| compound | case | functional | remark | result |
|---|---|---|---|---|
| gaseous SH(OiPr) | name: hydrido(isopropoxo)sulfur | PBE0-D3(BJ)//ωB97X-D3(BJ) | not checked against measurements; the ion is at best metastable | adiabatic ionization energy 8.38 eV |
| gas-phase abstraction Ta((CH3)3CN)(N(CH3)2)3 + H → Ta((CH3)3CN)(CH3NCH2)(N(CH3)2)2 + H2 | - | ωB97M-V//ωB97X-D3(BJ) | this method missed its lab check on transition metals' reaction enthalpies | reaction enthalpy at 298 K -58.1 kJ/mol; Gibbs energy of reaction at 100 °C and 1 bar -71.7 kJ/mol; Gibbs energy of reaction at 200 °C and 1 bar -75.5 kJ/mol; Gibbs energy of reaction at 300 °C and 1 bar -79.5 kJ/mol; Gibbs energy of reaction at 400 °C and 1 bar -83.5 kJ/mol |